Simulation summary

1. AgF2 (Cmce): r2SCANh maximum on-site magnetic moment 0.57 μ_B, magnetic polarization J 0.00 T, energy by which FM order is favored over the best competing order -48 meV per magnetic atom; vs measured: AgF2 (orthorhombic, Pbca): ordered moment = 0.66 μB (for Ag, 4.2 K)
2. La3Ir7B2 (R-3m): DFT (r2SCAN) theoretical density 14.86 g/cm^3, energy relative to the most stable decomposition products 28 meV per atom, atomization energy per atom 6.92 eV/atom, DOS at E_F 0.78 per eV per atom
3. P4S6I2 (P1): r2SCAN+D4 ΔE_f -0.11 eV/atom
4. NaZnSb (P6_3mc): DFT (PBE) net spin moment 0.00 μB per atom
5. EuAuGe (Imm2): r2SCAN+U total-energy difference between valence configurations (trivalent minus divalent) 0.82 eV per ion, relative volume decrease for the 2+ → 3+ valence transition 5.6 %
6. LiCaBO3 (P-6): DFT (r2SCAN) net spin moment 0.00 μB per atom
7. LiCoMnF6 (P4_2nm): r2SCAN+U theoretical density 3.85 g/cm^3
8. CsCuF3 (P4/mbm): r2SCAN+rVV10 theoretical density 5.35 g/cm^3, energy relative to the most stable decomposition products -11 meV per atom, atomization energy per atom 3.91 eV/atom
9. Sr2HfZrO6 (Fm-3m): DFT (r2SCAN) ΔE_f -3.58 eV/atom
10. Na3Pd2Hg3 (I-42d): DFT (r2SCAN) volume per atom 19.9 Å^3/atom
11. Tl2O3 (P2_1): DFT (r2SCAN) ΔE_f -0.72 eV/atom; vs measured: Tl2O3 (cubic, Ia-3): formation enthalpy = -390.4 kJ/mol (298 K)
12. Gd3In (Pm-3m): DFT (PBE) maximum on-site magnetic moment 7.38 μ_B, magnetic polarization J 2.26 T, Fermi-level spin polarization magnitude 27 %, energy by which FM order is favored over the best competing order 19 meV per magnetic atom